Computed values

r2SCAN + spin-orbit coupling gives orthorhombic sodium octahydrotriborate (space group Pmn21, no. 31) a magnitude of the valence-band spin splitting of 0.00 meV and a spin splitting of the conduction band of 0.00 meV.
r2SCAN + spin-orbit coupling gives tetragonal germanium disulfide (space group P42/nmc, no. 137) a magnitude of the valence-band spin splitting of 0.00 meV, an α (VB spin splitting) of 0.00 eV Å, a spin splitting of the conduction band of 0.00 meV and a CB spin-splitting coefficient α of 0.00 eV Å.
r2SCAN + spin-orbit coupling gives monoclinic SrAlNbO5 (space group C2/c, no. 15) a magnitude of the valence-band spin splitting of 0.00 meV, an α (VB spin splitting) of 0.00 eV Å, a spin splitting of the conduction band of 0.00 meV and a CB spin-splitting coefficient α of 0.00 eV Å.
r2SCAN + spin-orbit coupling gives RbRh(SO4)2 (space group C2/m) a magnitude of the valence-band spin splitting of 0.00 meV, an α (VB spin splitting) of 0.00 eV Å, a spin splitting of the conduction band of 0.00 meV and a CB spin-splitting coefficient α of 0.00 eV Å.
r2SCAN + spin-orbit coupling gives high-pressure spodumene (LiAlSi2O6) a magnitude of the valence-band spin splitting of 0.00 meV, an α (VB spin splitting) of 0.00 eV Å, a spin splitting of the conduction band of 0.00 meV and a CB spin-splitting coefficient α of 0.00 eV Å.
r2SCAN + spin-orbit coupling predicts that tetragonal Rb2TeI2Br4 (space group I4/mmm, no. 139) has a magnitude of the valence-band spin splitting of 0.00 meV, an α (VB spin splitting) of 0.00 eV Å, a spin splitting of the conduction band of 0.00 meV and a CB spin-splitting coefficient α of 0.00 eV Å.
r2SCAN + spin-orbit coupling predicts that trigonal K3MgCd2Cl9 (space group P-3m1, no. 164) has a magnitude of the valence-band spin splitting of 0.00 meV, an α (VB spin splitting) of 0.00 eV Å, a spin splitting of the conduction band of 0.00 meV and a CB spin-splitting coefficient α of 0.00 eV Å.
r2SCAN + spin-orbit coupling predicts that monoclinic Ba2SrTeO6 (space group C2/m, no. 12) has a magnitude of the valence-band spin splitting of 0.00 meV, an α (VB spin splitting) of 0.00 eV Å, a spin splitting of the conduction band of 0.00 meV and a CB spin-splitting coefficient α of 0.00 eV Å.
r2SCAN + spin-orbit coupling gives orthorhombic Ba3Ti2O7 (space group Fmm2, no. 42) a magnitude of the valence-band spin splitting of 0.00 meV, a spin splitting of the conduction band of 1 meV and a CB spin-splitting coefficient α of 0.06 eV Å.
r2SCAN + spin-orbit coupling gives orthorhombic BaInAsO (space group Pmc21, no. 26) a magnitude of the valence-band spin splitting of 0.00 meV, an α (VB spin splitting) of 0.06 eV Å, a spin splitting of the conduction band of 0.00 meV and a CB spin-splitting coefficient α of 0.20 eV Å.
r2SCAN + spin-orbit coupling predicts that monoclinic calcium metasilicate (space group C2/c, no. 15) has a magnitude of the valence-band spin splitting of 0.00 meV, an α (VB spin splitting) of 0.00 eV Å, a spin splitting of the conduction band of 0.00 meV and a CB spin-splitting coefficient α of 0.00 eV Å.
r2SCAN + spin-orbit coupling predicts that K8OI3Br3 (space group R-3m) has a magnitude of the valence-band spin splitting of 0.00 meV, an α (VB spin splitting) of 0.00 eV Å, a spin splitting of the conduction band of 0.00 meV and a CB spin-splitting coefficient α of 0.00 eV Å.
r2SCAN + spin-orbit coupling predicts that tetragonal TlPaOS2 (space group P4/mmm, no. 123) has a magnitude of the valence-band spin splitting of 0.00 meV, an α (VB spin splitting) of 0.00 eV Å, a spin splitting of the conduction band of 0.00 meV and a CB spin-splitting coefficient α of 0.00 eV Å.
r2SCAN + spin-orbit coupling gives monoclinic PbGe(PO4)2 (space group C2/m, no. 12) a magnitude of the valence-band spin splitting of 0.00 meV, an α (VB spin splitting) of 0.00 eV Å, a spin splitting of the conduction band of 0.00 meV and a CB spin-splitting coefficient α of 0.00 eV Å.
r2SCAN + spin-orbit coupling gives monoclinic NaLaSiS4 (space group P21, no. 4) a magnitude of the valence-band spin splitting of 11 meV and a spin splitting of the conduction band of 1 meV.
r2SCAN + spin-orbit coupling gives SrGeSeO6 (space group P-31c) a magnitude of the valence-band spin splitting of 0.00 meV, an α (VB spin splitting) of 0.00 eV Å, a spin splitting of the conduction band of 0.00 meV and a CB spin-splitting coefficient α of 0.00 eV Å.
r2SCAN + spin-orbit coupling predicts that cubic Fr2InGaCl6 (space group Fm-3m, no. 225) has a magnitude of the valence-band spin splitting of 0.00 meV, an α (VB spin splitting) of 0.00 eV Å, a spin splitting of the conduction band of 0.00 meV and a CB spin-splitting coefficient α of 0.00 eV Å.
r2SCAN + spin-orbit coupling gives PdGa2I8 (space group C2/m) a magnitude of the valence-band spin splitting of 0.00 meV, an α (VB spin splitting) of 0.00 eV Å, a spin splitting of the conduction band of 0.00 meV and a CB spin-splitting coefficient α of 0.00 eV Å.
r2SCAN + spin-orbit coupling gives (NH4)4P2O7 (space group C2/c) a magnitude of the valence-band spin splitting of 0.00 meV, an α (VB spin splitting) of 0.00 eV Å, a spin splitting of the conduction band of 0.00 meV and a CB spin-splitting coefficient α of 0.00 eV Å.
r2SCAN + spin-orbit coupling predicts that orthorhombic NH4CdBr3 (space group Pnma, no. 62) has a magnitude of the valence-band spin splitting of 0.00 meV, an α (VB spin splitting) of 0.00 eV Å, a spin splitting of the conduction band of 0.00 meV and a CB spin-splitting coefficient α of 0.00 eV Å.
r2SCAN + spin-orbit coupling gives tetragonal Rb2CaSnO4 (space group I-4, no. 82) a magnitude of the valence-band spin splitting of 0.00 meV and a spin splitting of the conduction band of 0.00 meV.
r2SCAN + spin-orbit coupling gives C3H12Ga2N2Se7 (space group P21) a magnitude of the valence-band spin splitting of 16 meV and a spin splitting of the conduction band of 0.00 meV.
r2SCAN + spin-orbit coupling gives triclinic Ca4Nb2O9 (space group P1, no. 1) a magnitude of the valence-band spin splitting of 0.00 meV and a spin splitting of the conduction band of 0.00 meV.
r2SCAN + spin-orbit coupling predicts that monoclinic CsRb2Tl3Br6 (space group C2/m, no. 12) has a magnitude of the valence-band spin splitting of 0.00 meV, an α (VB spin splitting) of 0.00 eV Å, a spin splitting of the conduction band of 0.00 meV and a CB spin-splitting coefficient α of 0.00 eV Å.
r2SCAN + spin-orbit coupling gives orthorhombic Na3AgS2 (space group Ibam, no. 72) a magnitude of the valence-band spin splitting of 0.00 meV, an α (VB spin splitting) of 0.00 eV Å, a spin splitting of the conduction band of 0.00 meV and a CB spin-splitting coefficient α of 0.00 eV Å.
r2SCAN + spin-orbit coupling predicts that rhombohedral AcH3F6 (space group R3m, no. 160) has a magnitude of the valence-band spin splitting of 0.00 meV and a spin splitting of the conduction band of 0.00 meV.
r2SCAN + spin-orbit coupling gives cubic Pt2Ga2O7 (space group Fd-3m, no. 227) a magnitude of the valence-band spin splitting of 0.00 meV, an α (VB spin splitting) of 0.00 eV Å, a spin splitting of the conduction band of 0.00 meV and a CB spin-splitting coefficient α of 0.00 eV Å.
r2SCAN + spin-orbit coupling gives trigonal CsRbCeBr6 (space group P-31c, no. 163) a magnitude of the valence-band spin splitting of 0.00 meV, an α (VB spin splitting) of 0.00 eV Å, a spin splitting of the conduction band of 0.00 meV and a CB spin-splitting coefficient α of 0.00 eV Å.
r2SCAN + spin-orbit coupling predicts that tetragonal K5AuO2Te (space group P4/mmm, no. 123) has a magnitude of the valence-band spin splitting of 0.00 meV, an α (VB spin splitting) of 0.00 eV Å, a spin splitting of the conduction band of 0.00 meV and a CB spin-splitting coefficient α of 0.00 eV Å.
r2SCAN + spin-orbit coupling gives rhombohedral Tl2BaTe2 (space group R-3m, no. 166) a magnitude of the valence-band spin splitting of 0.00 meV, an α (VB spin splitting) of 0.00 eV Å, a spin splitting of the conduction band of 0.00 meV and a CB spin-splitting coefficient α of 0.00 eV Å.
r2SCAN + spin-orbit coupling predicts that triclinic Ba2UOsO8 (space group P-1, no. 2) has a magnitude of the valence-band spin splitting of 0.00 meV, an α (VB spin splitting) of 0.00 eV Å, a spin splitting of the conduction band of 0.00 meV and a CB spin-splitting coefficient α of 0.00 eV Å.
r2SCAN + spin-orbit coupling gives triclinic Bi3VO7 (space group P-1, no. 2) a magnitude of the valence-band spin splitting of 0.00 meV, an α (VB spin splitting) of 0.00 eV Å, a spin splitting of the conduction band of 0.00 meV and a CB spin-splitting coefficient α of 0.00 eV Å.